Relaxed structures from a DFT study of a Ga vacancy near the interface of pseudomorphic Al0.25Ga0.75N on GaN(0001)

They can include metastable forms and reference structures, such as a clean host or a free molecule. Learned potentials proposed many of the starting structures, and made any amorphous part.

A periodic cell (Al20Ga139N160, charge +2, net moment 1 μB), relaxed in r2SCAN:
319
Lattice="12.7344 0 0 0 11.0283 0 0 0 25.7721" pbc="T T T"
N -0.001 1.832 0.721
N 3.183 1.83 0.675
N 6.366 1.831 0.721
N 9.55 1.83 0.676
N 1.589 4.585 0.72
N 4.776 4.585 0.72
N 7.956 4.585 0.72
N 11.144 4.585 0.72
N -0.001 7.344 0.674
N 3.183 7.346 0.719
N 6.366 7.346 0.674
N 9.55 7.347 0.719
N 1.593 10.101 0.721
N 4.773 10.102 0.72
N 7.96 10.102 0.721
N 11.14 10.102 0.72
Ga 1.596 0.914 1.341
Ga 4.769 0.914 1.343
Ga 7.963 0.915 1.343
Ga 11.137 0.914 1.343
Ga 3.182 3.661 1.342
Ga 9.55 3.661 1.342
Ga 1.586 6.426 1.34
Ga 4.78 6.426 1.339
Ga 7.953 6.428 1.338
Ga 11.146 6.426 1.339
Ga 6.366 9.177 1.341
Ga 12.732 9.176 1.339
Ga -0.001 3.667 1.354
Ga 6.366 3.667 1.354
Ga 3.184 9.182 1.35
Ga 9.55 9.183 1.353
N 1.593 0.903 3.307
N 4.771 0.906 3.309
N 7.96 0.908 3.309
N 11.142 0.906 3.309
N 0.001 3.657 3.316
N 3.182 3.655 3.308
N 6.365 3.659 3.315
N 9.551 3.656 3.307
N 1.589 6.415 3.305
N 4.777 6.415 3.303
N 7.957 6.419 3.301
N 11.143 6.415 3.303
N 3.186 9.174 3.311
N 6.365 9.176 3.306
N 9.552 9.178 3.314
N 12.731 9.172 3.303
Ga 0.002 1.819 3.938
Ga 3.181 1.82 3.941
Ga 6.365 1.82 3.939
Ga 9.552 1.821 3.943
Ga 1.592 4.576 3.936
Ga 4.772 4.576 3.934
Ga 7.96 4.58 3.93
Ga 11.143 4.576 3.934
Ga 3.185 7.333 3.926
Ga 6.367 7.337 3.932
Ga 9.55 7.336 3.928
Ga 12.732 7.334 3.93
Ga 1.591 10.089 3.923
Ga 4.776 10.097 3.936
Ga 7.958 10.096 3.934
Ga 11.143 10.096 3.937
N 0.011 1.808 5.915
N 3.173 1.808 5.917
N 6.361 1.813 5.912
N 9.558 1.813 5.914
N 1.592 4.564 5.91
N 4.768 4.564 5.904
N 7.96 4.573 5.896
N 11.15 4.564 5.905
N 3.185 7.327 5.892
N 6.366 7.332 5.895
N 9.552 7.332 5.894
N 12.733 7.327 5.895
N 1.592 10.076 5.891
N 4.772 10.095 5.91
N 7.959 10.091 5.901
N 11.147 10.095 5.911
Ga 1.592 0.867 6.522
Ga 4.766 0.903 6.541
Ga 7.959 0.899 6.532
Ga 11.152 0.903 6.541
Ga 0.003 3.644 6.535
Ga 3.181 3.645 6.535
Ga 6.369 3.655 6.524
Ga 9.549 3.655 6.525
Ga 1.592 6.409 6.509
Ga 4.777 6.407 6.514
Ga 7.959 6.413 6.517
Ga 11.14 6.407 6.515
Ga 0.003 9.162 6.515
Ga 3.181 9.162 6.513
Ga 6.367 9.17 6.52
Ga 9.551 9.17 6.52
N 1.592 0.809 8.526
N 4.737 0.913 8.538
N 7.959 0.906 8.502
N 11.182 0.912 8.538
N 0.014 3.619 8.529
N 3.171 3.619 8.527
N 6.368 3.652 8.491
N 9.551 3.652 8.489
N 1.592 6.402 8.47
N 4.778 6.395 8.477
N 7.959 6.414 8.48
N 11.139 6.394 8.478
N 0.001 9.149 8.489
N 3.185 9.148 8.488
N 6.363 9.175 8.486
N 9.556 9.175 8.489
Ga 0.071 1.784 9.133
Ga 3.114 1.786 9.132
Ga 6.358 1.821 9.123
Ga 9.562 1.821 9.122
Ga 1.593 4.583 9.113
Ga 4.777 4.563 9.11
Ga 7.961 4.578 9.112
Ga 11.14 4.561 9.111
Ga 3.19 7.304 9.095
Ga 6.367 7.33 9.101
Ga 9.552 7.328 9.104
Ga 12.728 7.305 9.094
Ga 4.771 10.085 9.104
Ga 7.959 10.091 9.112
Ga 11.151 10.085 9.105
Ga 1.593 10.002 9.177
N 12.732 7.329 11.046
N 6.304 1.817 11.086
N 9.617 1.817 11.083
N 1.594 4.627 11.069
N 4.759 4.568 11.071
N 7.963 4.577 11.073
N 11.157 4.564 11.072
N 3.184 7.33 11.051
N 6.362 7.345 11.057
N 9.556 7.341 11.063
N 4.709 10.104 11.061
N 7.957 10.103 11.072
N 11.214 10.104 11.064
N 0.35 1.786 11.26
N 2.837 1.796 11.25
Ga 0.102 9.177 11.627
Ga 3.076 9.185 11.612
Ga 4.723 0.87 11.749
Ga 7.961 0.91 11.71
Ga 6.364 3.668 11.709
Ga 9.555 3.665 11.721
Ga 0.033 3.754 11.739
Ga 3.154 3.758 11.75
Ga 4.779 6.436 11.705
Ga 7.957 6.428 11.706
Ga 11.141 6.432 11.707
Ga 1.59 6.455 11.705
Ga 6.35 9.18 11.702
Ga 9.568 9.181 11.692
Ga 11.196 0.869 11.753
N 1.597 1.36 11.865
N 1.621 1.137 13.299
N 6.365 3.696 13.646
N 0.013 9.191 13.598
N 3.166 9.233 13.569
N 9.555 9.211 13.631
N 4.739 0.959 13.666
N 7.99 0.955 13.659
N 11.118 0.957 13.671
N 3.188 3.71 13.674
N 9.552 3.659 13.67
N 12.732 3.74 13.654
N 1.56 6.485 13.654
N 4.805 6.484 13.656
N 7.926 6.469 13.66
N 11.171 6.48 13.657
N 6.359 9.177 13.653
Al 3.222 1.917 14.22
Ga 12.694 1.914 14.25
Ga 1.588 10.099 14.209
Ga 6.378 1.863 14.291
Al 9.541 1.861 14.278
Ga 1.592 4.649 14.314
Ga 4.796 4.64 14.301
Ga 7.958 4.616 14.293
Ga 11.121 4.637 14.302
Al -0.001 7.376 14.257
Ga 3.182 7.381 14.27
Al 6.37 7.375 14.271
Ga 9.544 7.373 14.287
Ga 4.771 10.122 14.272
Ga 7.958 10.126 14.283
Ga 11.143 10.119 14.278
N 3.16 1.857 16.098
N 0 7.385 16.142
N 0.013 1.895 16.184
N 6.361 1.893 16.233
N 9.55 1.857 16.16
N 1.559 4.61 16.243
N 4.804 4.601 16.24
N 7.926 4.596 16.238
N 11.171 4.601 16.24
N 3.179 7.422 16.215
N 6.365 7.372 16.157
N 9.548 7.407 16.232
N 1.621 10.147 16.152
N 4.739 10.111 16.213
N 7.987 10.11 16.229
N 11.113 10.11 16.218
Ga 4.759 0.942 16.829
Ga 11.136 0.941 16.836
Ga 1.596 0.954 16.838
Ga 3.18 3.691 16.842
Al 6.366 3.696 16.849
Al 12.733 3.703 16.839
Ga 1.583 6.473 16.849
Ga -0.001 9.212 16.831
Al 3.18 9.221 16.82
Ga 6.365 9.201 16.846
Al 9.547 9.208 16.841
Ga 7.962 0.939 16.852
Ga 9.546 3.688 16.856
Ga 4.778 6.465 16.85
Ga 7.95 6.456 16.853
Ga 11.148 6.465 16.851
N 6.364 3.691 18.732
N 12.732 3.686 18.72
N 3.172 9.212 18.706
N 9.55 9.207 18.725
N 1.622 0.955 18.778
N 4.733 0.955 18.778
N 7.989 0.952 18.797
N 11.113 0.955 18.783
N 3.18 3.648 18.787
N 9.549 3.653 18.801
N 1.557 6.47 18.793
N 4.802 6.471 18.796
N 7.923 6.468 18.8
N 11.176 6.47 18.797
N 0.005 9.173 18.778
N 6.361 9.169 18.793
Al 3.181 1.852 19.407
Ga 6.362 1.858 19.409
Al 9.55 1.851 19.408
Ga 12.732 1.86 19.412
Ga 1.583 4.606 19.407
Ga 4.778 4.607 19.411
Ga 7.95 4.606 19.417
Ga 11.147 4.607 19.412
Al -0.001 7.371 19.407
Ga 3.18 7.38 19.409
Al 6.364 7.368 19.41
Ga 9.549 7.374 19.414
Ga 1.596 10.124 19.41
Ga 4.763 10.122 19.403
Ga 7.962 10.119 19.413
Ga 11.136 10.121 19.406
N 3.18 1.845 21.29
N 9.551 1.844 21.293
N -0.001 7.364 21.291
N 6.365 7.36 21.295
N -0.001 1.883 21.361
N 6.363 1.882 21.361
N 1.557 4.585 21.359
N 4.804 4.584 21.363
N 7.924 4.583 21.368
N 11.175 4.584 21.363
N 3.181 7.401 21.361
N 9.549 7.398 21.365
N 1.623 10.1 21.36
N 4.738 10.099 21.357
N 7.99 10.098 21.364
N 11.11 10.098 21.359
Ga 1.597 0.931 21.977
Ga 4.766 0.929 21.974
Ga 7.963 0.93 21.974
Ga 11.134 0.929 21.976
Al -0.001 3.683 21.975
Ga 3.181 3.676 21.974
Al 6.364 3.682 21.975
Ga 9.55 3.675 21.976
Ga 1.583 6.446 21.973
Ga 4.779 6.445 21.974
Ga 7.95 6.444 21.977
Ga 11.148 6.445 21.975
Al 3.181 9.199 21.975
Ga 6.364 9.19 21.974
Al 9.549 9.198 21.974
Ga 12.732 9.191 21.976
N 1.625 0.939 23.931
N 4.739 0.939 23.93
N 7.992 0.94 23.93
N 11.107 0.939 23.93
N 3.181 3.635 23.93
N 9.55 3.635 23.931
N -0.001 3.676 23.867
N 6.365 3.676 23.868
N 1.556 6.453 23.929
N 4.808 6.453 23.93
N 7.923 6.454 23.932
N 11.176 6.453 23.931
N -0.001 9.151 23.931
N 3.182 9.191 23.867
N 6.365 9.151 23.93
N 9.55 9.192 23.867
Al 3.182 1.837 24.545
Ga 6.366 1.842 24.536
Al 9.549 1.837 24.545
Ga 12.733 1.842 24.536
Ga 1.587 4.592 24.535
Ga 4.777 4.592 24.535
Ga 7.954 4.592 24.535
Ga 11.145 4.592 24.535
Al -0.001 7.351 24.544
Ga 3.182 7.356 24.535
Al 6.365 7.352 24.543
Ga 9.55 7.357 24.535
Ga 1.594 10.107 24.536
Ga 4.77 10.107 24.536
Ga 7.961 10.107 24.535
Ga 11.137 10.107 24.536

A periodic cell (Al20Ga139N160, charge +2, net moment 1 μB), relaxed in r2SCAN:
319
Lattice="12.7344 0 0 0 11.0283 0 0 0 25.7721" pbc="T T T"
N 0.008 1.844 0.722
N 3.191 1.843 0.675
N 6.375 1.843 0.718
N 9.56 1.841 0.675
N 1.597 4.599 0.721
N 4.784 4.599 0.718
N 7.966 4.597 0.718
N 11.153 4.597 0.721
N 0.008 7.357 0.677
N 3.188 7.359 0.72
N 6.373 7.357 0.672
N 9.559 7.358 0.72
N 1.599 10.113 0.722
N 4.779 10.112 0.719
N 7.968 10.112 0.719
N 11.149 10.112 0.722
Ga 1.605 0.926 1.342
Ga 4.779 0.926 1.338
Ga 7.973 0.926 1.339
Ga 11.147 0.925 1.343
Ga 3.191 3.676 1.339
Ga 6.375 3.681 1.349
Ga 9.56 3.674 1.341
Ga 1.594 6.441 1.345
Ga 4.786 6.442 1.339
Ga 7.961 6.441 1.336
Ga 11.156 6.439 1.343
Ga 0.008 9.189 1.345
Ga 6.373 9.189 1.339
Ga 0.009 3.679 1.355
Ga 3.19 9.195 1.354
Ga 9.559 9.194 1.353
N 1.61 0.929 3.308
N 4.79 0.928 3.303
N 7.98 0.929 3.303
N 11.161 0.926 3.311
N 0.017 3.68 3.318
N 3.197 3.685 3.304
N 6.382 3.686 3.308
N 9.57 3.681 3.306
N 1.602 6.442 3.313
N 4.787 6.447 3.303
N 7.971 6.443 3.299
N 11.162 6.44 3.309
N 0.015 9.198 3.313
N 3.194 9.201 3.316
N 6.378 9.199 3.303
N 9.568 9.198 3.314
Ga 0.019 1.843 3.939
Ga 3.203 1.85 3.928
Ga 6.386 1.847 3.926
Ga 9.571 1.845 3.938
Ga 1.607 4.603 3.938
Ga 4.791 4.608 3.927
Ga 7.978 4.605 3.926
Ga 11.161 4.602 3.938
Ga 0.014 7.363 3.944
Ga 3.196 7.364 3.936
Ga 6.382 7.362 3.93
Ga 9.566 7.357 3.93
Ga 1.605 10.122 3.939
Ga 4.788 10.119 3.934
Ga 7.973 10.118 3.928
Ga 11.159 10.118 3.941
N 0.035 1.842 5.918
N 9.587 1.845 5.907
N 3.216 1.858 5.894
N 6.395 1.851 5.893
N 1.611 4.603 5.914
N 4.798 4.615 5.894
N 7.988 4.607 5.889
N 11.175 4.6 5.91
N 0.02 7.372 5.915
N 3.197 7.376 5.908
N 6.386 7.367 5.893
N 9.574 7.358 5.896
N 1.608 10.136 5.918
N 4.786 10.124 5.908
N 7.978 10.119 5.893
N 11.165 10.12 5.916
Ga 1.641 0.947 6.525
Ga 4.804 0.94 6.516
Ga 7.988 0.928 6.514
Ga 11.175 0.928 6.538
Ga 0.025 3.675 6.54
Ga 3.215 3.691 6.518
Ga 6.394 3.694 6.509
Ga 9.575 3.687 6.522
Ga 1.611 6.445 6.527
Ga 7.977 6.445 6.516
Ga 11.162 6.44 6.528
Ga 4.793 6.455 6.518
Ga 0.023 9.208 6.54
Ga 3.192 9.212 6.537
Ga 6.384 9.204 6.516
Ga 9.566 9.195 6.519
N 4.819 0.948 8.488
N 8.004 0.93 8.478
N 11.206 0.927 8.531
N 1.694 0.975 8.532
N 0.038 3.642 8.539
N 3.227 3.702 8.49
N 6.399 3.701 8.472
N 9.584 3.685 8.486
N 1.611 6.441 8.494
N 7.973 6.449 8.479
N 11.172 6.432 8.497
N 4.783 6.474 8.482
N 0.038 9.224 8.535
N 3.167 9.236 8.535
N 6.375 9.213 8.48
N 9.565 9.192 8.485
Ga 0.085 1.799 9.131
Ga 6.423 1.866 9.093
Ga 9.588 1.85 9.109
Ga 1.627 4.604 9.108
Ga 4.82 4.638 9.095
Ga 7.992 4.613 9.105
Ga 11.175 4.588 9.121
Ga 9.568 7.349 9.111
Ga 0.023 7.361 9.114
Ga 3.19 7.381 9.118
Ga 6.385 7.375 9.106
Ga 4.794 10.137 9.102
Ga 7.972 10.12 9.105
Ga 11.143 10.105 9.12
Ga 1.597 10.197 9.13
Ga 3.286 1.898 9.182
N 6.403 1.869 11.048
N 9.595 1.833 11.068
N 11.218 4.525 11.084
N 1.651 4.55 11.066
N 4.805 4.642 11.052
N 8 4.606 11.063
N 9.568 7.32 11.07
N 0.026 7.356 11.073
N 3.151 7.438 11.081
N 6.363 7.385 11.063
N 7.946 10.117 11.065
N 11.104 10.076 11.078
N 4.738 10.192 11.06
N 0.223 1.552 11.267
N 1.45 10.436 11.266
Ga 4.744 1.036 11.623
Ga 3.269 3.604 11.626
Ga 7.965 0.921 11.707
Ga 0.093 3.641 11.744
Ga 6.399 3.708 11.681
Ga 9.574 3.67 11.718
Ga 1.613 6.426 11.717
Ga 7.953 6.439 11.708
Ga 11.159 6.399 11.712
Ga 4.769 6.478 11.704
Ga 6.346 9.223 11.705
Ga 9.507 9.154 11.705
Ga 3.187 9.281 11.74
Ga 11.089 0.837 11.754
Ga 12.641 9.16 11.754
N 1.221 0.7 11.862
N 1.472 0.846 13.304
N 4.707 0.938 13.588
N 3.168 3.614 13.591
N 6.357 3.675 13.622
N 3.158 9.189 13.648
N 9.517 9.169 13.644
N 7.961 0.928 13.658
N 11.058 0.901 13.679
N 9.538 3.627 13.667
N 12.727 3.653 13.652
N 1.549 6.431 13.662
N 4.785 6.448 13.655
N 7.908 6.445 13.661
N 11.157 6.426 13.662
N 12.68 9.116 13.678
N 6.336 9.156 13.655
Al 3.172 1.833 14.158
Ga 6.341 1.841 14.262
Al 9.504 1.832 14.287
Ga 12.647 1.828 14.255
Ga 1.593 4.578 14.277
Ga 4.767 4.586 14.26
Ga 7.944 4.592 14.287
Ga 11.119 4.581 14.296
Ga 3.171 7.335 14.29
Al 6.349 7.348 14.27
Ga 9.529 7.332 14.294
Al 12.711 7.309 14.287
Ga 1.541 10.035 14.254
Ga 4.76 10.116 14.273
Ga 7.93 10.1 14.291
Ga 11.09 10.075 14.32
N 3.122 1.804 16.052
N 9.525 1.827 16.166
N 12.72 1.848 16.188
N 6.332 1.863 16.21
N 1.548 4.561 16.216
N 4.779 4.559 16.209
N 7.908 4.566 16.233
N 11.158 4.561 16.236
N 6.346 7.343 16.156
N 12.718 7.334 16.166
N 3.163 7.38 16.23
N 9.534 7.373 16.239
N 1.593 10.092 16.187
N 4.722 10.088 16.214
N 7.967 10.08 16.236
N 11.085 10.074 16.25
Ga 1.572 0.908 16.837
Ga 4.732 0.916 16.817
Ga 7.933 0.911 16.849
Ga 11.108 0.908 16.85
Ga 3.162 3.642 16.817
Al 6.344 3.665 16.832
Al 12.721 3.661 16.829
Ga 4.763 6.423 16.843
Al 3.164 9.184 16.826
Ga 6.344 9.173 16.848
Ga 12.71 9.166 16.85
Ga 9.529 3.659 16.856
Ga 1.572 6.421 16.851
Ga 7.931 6.426 16.852
Ga 11.129 6.421 16.859
Al 9.522 9.173 16.856
N 6.35 3.667 18.718
N 12.722 3.66 18.714
N 3.163 9.185 18.711
N 9.533 9.181 18.737
N 1.609 0.929 18.778
N 4.717 0.934 18.769
N 7.972 0.931 18.796
N 11.097 0.931 18.793
N 3.168 3.618 18.769
N 9.536 3.63 18.8
N 1.546 6.438 18.795
N 4.792 6.441 18.791
N 7.91 6.444 18.8
N 11.162 6.442 18.803
N 6.346 9.145 18.794
N 12.723 9.143 18.793
Al 3.167 1.829 19.403
Ga 6.346 1.838 19.404
Al 9.534 1.83 19.409
Ga 12.72 1.836 19.412
Ga 1.574 4.576 19.403
Ga 4.764 4.58 19.403
Ga 7.936 4.583 19.412
Ga 11.137 4.58 19.413
Al 6.351 7.344 19.409
Ga 9.536 7.348 19.419
Al 12.723 7.341 19.411
Ga 3.17 7.352 19.407
Ga 1.584 10.098 19.412
Ga 4.75 10.102 19.402
Ga 7.946 10.098 19.415
Ga 11.122 10.096 19.413
N 3.174 1.833 21.287
N 9.543 1.832 21.294
N 6.358 7.348 21.294
N 12.728 7.348 21.295
N 6.355 1.871 21.358
N 12.728 1.87 21.362
N 1.553 4.569 21.357
N 4.797 4.57 21.357
N 7.917 4.57 21.364
N 11.17 4.569 21.364
N 3.175 7.388 21.359
N 9.543 7.384 21.369
N 1.617 10.087 21.361
N 4.732 10.088 21.356
N 7.982 10.086 21.366
N 11.103 10.085 21.364
Ga 1.591 0.919 21.977
Ga 4.759 0.919 21.973
Ga 7.956 0.919 21.974
Ga 11.128 0.918 21.976
Ga 3.176 3.663 21.974
Al 6.358 3.671 21.972
Ga 9.544 3.663 21.975
Al 12.729 3.671 21.975
Ga 1.579 6.432 21.972
Ga 4.773 6.432 21.972
Ga 7.943 6.432 21.976
Ga 11.143 6.432 21.977
Al 3.176 9.187 21.973
Ga 6.357 9.179 21.973
Al 9.543 9.186 21.977
Ga 12.727 9.178 21.977
N 1.626 0.939 23.931
N 4.739 0.939 23.929
N 7.993 0.94 23.93
N 11.108 0.938 23.932
N 3.182 3.635 23.929
N 9.551 3.636 23.931
N 0.001 3.675 23.868
N 6.365 3.675 23.865
N 1.557 6.452 23.929
N 4.808 6.453 23.928
N 7.923 6.453 23.932
N 11.178 6.452 23.933
N 0 9.15 23.932
N 3.182 9.19 23.866
N 6.365 9.151 23.929
N 9.55 9.19 23.869
Ga 0.001 1.842 24.537
Al 3.184 1.838 24.544
Ga 6.367 1.843 24.534
Al 9.552 1.838 24.544
Ga 1.588 4.593 24.536
Ga 4.779 4.593 24.533
Ga 7.955 4.592 24.534
Ga 11.147 4.592 24.536
Al 0.001 7.352 24.546
Ga 3.183 7.356 24.535
Al 6.366 7.353 24.542
Ga 9.552 7.356 24.535
Ga 1.596 10.107 24.537
Ga 4.77 10.107 24.534
Ga 7.962 10.107 24.534
Ga 11.139 10.107 24.537

A periodic cell (Al20Ga139N160, charge +3), relaxed in r2SCAN:
319
Lattice="12.7344 0 0 0 11.0283 0 0 0 25.7721" pbc="T T T"
N 0 1.84 0.712
N 3.184 1.837 0.667
N 6.367 1.839 0.713
N 9.551 1.837 0.668
N 1.59 4.594 0.712
N 4.777 4.594 0.713
N 7.957 4.593 0.714
N 11.144 4.594 0.713
N 0 7.351 0.668
N 3.184 7.353 0.713
N 6.368 7.351 0.669
N 9.551 7.353 0.713
N 1.593 10.108 0.712
N 4.774 10.107 0.713
N 7.961 10.108 0.713
N 11.141 10.107 0.713
Ga 1.599 0.921 1.331
Ga 4.772 0.921 1.333
Ga 7.966 0.921 1.334
Ga 11.139 0.921 1.333
Ga 0.002 3.675 1.344
Ga 3.185 3.669 1.332
Ga 6.369 3.675 1.345
Ga 9.553 3.669 1.334
Ga 1.588 6.435 1.333
Ga 4.782 6.435 1.334
Ga 7.956 6.434 1.335
Ga 11.149 6.435 1.334
Ga 0.002 9.183 1.332
Ga 3.185 9.189 1.344
Ga 6.369 9.182 1.333
Ga 9.552 9.188 1.345
N 1.59 0.924 3.289
N 4.771 0.923 3.292
N 7.957 0.923 3.293
N 11.136 0.923 3.292
N 3.18 3.678 3.291
N 6.363 3.679 3.301
N 9.547 3.677 3.293
N 12.73 3.68 3.298
N 1.586 6.439 3.292
N 4.773 6.437 3.294
N 7.953 6.436 3.294
N 11.14 6.438 3.293
N 3.18 9.193 3.298
N 6.364 9.19 3.292
N 9.546 9.192 3.299
N 12.73 9.191 3.291
Ga 3.179 1.841 3.926
Ga 6.362 1.839 3.928
Ga 9.546 1.841 3.93
Ga 12.73 1.84 3.923
Ga 1.588 4.6 3.924
Ga 4.769 4.598 3.927
Ga 7.955 4.598 3.93
Ga 11.137 4.599 3.927
Ga 3.178 7.354 3.927
Ga 6.363 7.354 3.933
Ga 9.546 7.353 3.929
Ga 12.73 7.356 3.93
Ga 1.586 10.114 3.923
Ga 4.772 10.112 3.925
Ga 7.954 10.112 3.929
Ga 11.138 10.112 3.924
N 3.179 1.843 5.883
N 6.363 1.843 5.886
N 9.545 1.844 5.887
N 12.729 1.844 5.881
N 1.588 4.604 5.881
N 4.771 4.601 5.886
N 7.955 4.599 5.887
N 11.137 4.601 5.885
N 3.179 7.358 5.885
N 6.363 7.356 5.888
N 9.546 7.356 5.886
N 12.73 7.358 5.886
N 1.587 10.116 5.881
N 4.773 10.113 5.881
N 7.954 10.114 5.885
N 11.137 10.114 5.879
Ga 1.587 0.925 6.512
Ga 4.772 0.921 6.515
Ga 7.955 0.922 6.522
Ga 11.139 0.921 6.514
Ga 3.178 3.682 6.516
Ga 6.364 3.681 6.523
Ga 9.549 3.681 6.524
Ga 12.733 3.683 6.515
Ga 1.589 6.439 6.522
Ga 4.771 6.438 6.523
Ga 7.957 6.437 6.523
Ga 11.14 6.438 6.523
Ga 3.181 9.197 6.515
Ga 6.364 9.194 6.522
Ga 9.547 9.194 6.521
Ga 12.729 9.197 6.514
N 1.583 0.928 8.474
N 4.77 0.92 8.468
N 7.952 0.923 8.477
N 11.133 0.92 8.466
N 3.174 3.685 8.469
N 6.359 3.681 8.481
N 9.548 3.681 8.479
N 12.733 3.688 8.469
N 1.587 6.445 8.478
N 4.767 6.44 8.478
N 7.953 6.436 8.477
N 11.139 6.439 8.479
N 3.181 9.2 8.471
N 6.361 9.193 8.476
N 9.543 9.193 8.478
N 12.724 9.2 8.468
Ga 3.172 1.841 9.12
Ga 6.356 1.841 9.114
Ga 9.546 1.842 9.112
Ga 12.727 1.843 9.12
Ga 1.587 4.606 9.114
Ga 4.764 4.599 9.116
Ga 7.954 4.598 9.116
Ga 11.14 4.599 9.116
Ga 3.177 7.364 9.117
Ga 6.361 7.354 9.115
Ga 9.543 7.354 9.117
Ga 12.729 7.365 9.115
Ga 1.583 10.124 9.122
Ga 4.772 10.114 9.116
Ga 7.95 10.112 9.117
Ga 11.133 10.115 9.114
N 3.343 1.932 11.011
N 12.568 1.934 11.012
N 1.588 9.941 11.016
N 6.374 1.838 11.068
N 9.532 1.84 11.064
N 1.594 4.613 11.07
N 4.778 4.614 11.07
N 7.959 4.596 11.071
N 11.136 4.607 11.071
N 9.544 7.348 11.071
N 3.188 7.354 11.072
N 6.369 7.353 11.065
N 12.726 7.35 11.066
N 4.785 10.109 11.071
N 7.953 10.107 11.071
N 11.134 10.11 11.071
Ga 4.765 0.903 11.731
Ga 7.959 0.904 11.727
Ga 11.147 0.908 11.728
Ga 0.019 3.683 11.718
Ga 3.171 3.683 11.728
Ga 6.366 3.677 11.707
Ga 9.552 3.675 11.718
Ga 1.591 6.449 11.719
Ga 4.784 6.446 11.727
Ga 7.956 6.433 11.72
Ga 11.137 6.446 11.727
Ga 3.193 9.213 11.719
Ga 6.37 9.185 11.72
Ga 9.545 9.188 11.708
Ga 12.724 9.208 11.729
N 6.367 3.676 13.647
N 9.548 9.19 13.65
N 4.755 0.934 13.676
N 7.99 0.933 13.673
N 11.103 0.934 13.676
N 9.55 3.64 13.67
N -0.001 3.685 13.655
N 3.187 3.653 13.674
N 1.561 6.455 13.672
N 4.809 6.455 13.674
N 7.927 6.451 13.672
N 11.169 6.453 13.674
N 3.189 9.188 13.656
N 6.367 9.154 13.674
N 12.726 9.151 13.677
N 1.621 0.935 13.886
Ga 6.373 1.84 14.297
Al 9.545 1.839 14.283
Ga 12.724 1.842 14.272
Al 3.205 1.851 14.267
Ga 1.593 4.6 14.298
Ga 4.781 4.601 14.296
Ga 7.959 4.596 14.295
Ga 11.137 4.598 14.296
Ga 3.185 7.349 14.298
Al 12.731 7.349 14.284
Al 6.37 7.353 14.285
Ga 9.546 7.352 14.299
Ga 1.589 10.099 14.277
Ga 4.779 10.108 14.301
Ga 7.958 10.107 14.299
Ga 11.137 10.107 14.299
N 3.192 1.841 16.182
N 9.549 1.837 16.173
N 6.37 1.872 16.247
N 1.562 4.579 16.248
N 4.809 4.577 16.247
N 7.928 4.576 16.246
N 11.17 4.579 16.247
N 12.733 7.349 16.174
N 3.186 7.383 16.248
N 6.369 7.351 16.175
N 9.549 7.386 16.249
N 7.99 10.09 16.249
N 11.11 10.089 16.25
N 12.727 1.875 16.253
N 1.622 10.081 16.257
N 4.748 10.089 16.251
Ga 1.599 0.922 16.841
Al 12.732 3.684 16.846
Al 3.191 9.182 16.849
Ga 4.778 0.918 16.855
Ga 7.966 0.92 16.856
Ga 11.129 0.919 16.853
Ga 3.185 3.678 16.854
Al 6.369 3.675 16.851
Ga 9.549 3.668 16.855
Ga 1.586 6.439 16.856
Ga 4.785 6.436 16.856
Ga 7.953 6.433 16.856
Ga 11.145 6.436 16.855
Ga 6.371 9.179 16.858
Al 9.547 9.186 16.852
Ga 12.728 9.177 16.854
N -0.001 3.672 18.739
N 6.367 3.673 18.741
N 3.183 9.188 18.741
N 9.55 9.187 18.742
N 1.623 0.935 18.803
N 4.743 0.935 18.809
N 7.992 0.935 18.81
N 11.111 0.935 18.808
N 3.184 3.636 18.809
N 9.55 3.636 18.809
N 1.559 6.449 18.81
N 4.808 6.449 18.81
N 7.926 6.449 18.81
N 11.175 6.449 18.81
N 0 9.15 18.81
N 6.367 9.149 18.811
Ga 0.001 1.841 19.412
Al 3.183 1.835 19.408
Ga 6.369 1.843 19.414
Al 9.549 1.836 19.411
Ga 1.586 4.589 19.412
Ga 4.784 4.59 19.414
Ga 7.954 4.59 19.414
Ga 11.146 4.589 19.413
Al 0 7.346 19.412
Al 6.369 7.348 19.413
Ga 3.184 7.353 19.414
Ga 9.55 7.355 19.414
Ga 1.597 10.104 19.412
Ga 4.771 10.102 19.413
Ga 7.965 10.103 19.415
Ga 11.136 10.102 19.413
N 3.184 1.834 21.3
N 9.553 1.834 21.302
N 0.001 7.349 21.302
N 6.369 7.348 21.304
N 0.001 1.871 21.37
N 6.368 1.871 21.372
N 1.56 4.572 21.37
N 4.809 4.573 21.372
N 7.928 4.572 21.372
N 11.177 4.573 21.371
N 3.185 7.386 21.371
N 9.552 7.386 21.372
N 1.625 10.088 21.37
N 4.744 10.088 21.371
N 7.993 10.087 21.372
N 11.112 10.087 21.371
Ga 1.599 0.919 21.971
Ga 4.77 0.919 21.971
Ga 7.966 0.918 21.972
Ga 11.138 0.919 21.972
Al 0.001 3.672 21.971
Ga 3.185 3.665 21.971
Al 6.369 3.672 21.973
Ga 9.552 3.665 21.971
Ga 1.587 6.433 21.971
Ga 4.783 6.433 21.972
Ga 7.954 6.432 21.973
Ga 11.149 6.433 21.971
Ga 0.002 9.18 21.971
Al 3.184 9.186 21.972
Ga 6.369 9.179 21.972
Al 9.552 9.185 21.972
N 1.626 0.936 23.93
N 4.741 0.936 23.931
N 7.993 0.936 23.931
N 11.109 0.936 23.931
N 3.184 3.634 23.93
N 9.551 3.633 23.931
N 0 3.673 23.868
N 6.367 3.673 23.869
N 1.558 6.45 23.93
N 7.925 6.45 23.933
N 11.177 6.45 23.931
N 4.809 6.45 23.932
N 0 9.148 23.931
N 6.367 9.148 23.932
N 3.184 9.188 23.868
N 9.551 9.187 23.869
Ga 0 1.839 24.527
Al 3.184 1.835 24.536
Ga 6.367 1.839 24.528
Al 9.551 1.835 24.537
Ga 1.589 4.59 24.526
Ga 4.779 4.59 24.527
Ga 7.956 4.59 24.528
Ga 11.146 4.59 24.527
Al 0 7.349 24.536
Al 6.367 7.348 24.537
Ga 3.184 7.353 24.527
Ga 9.551 7.352 24.528
Ga 1.595 10.104 24.526
Ga 4.772 10.104 24.527
Ga 7.963 10.104 24.527
Ga 11.139 10.104 24.527
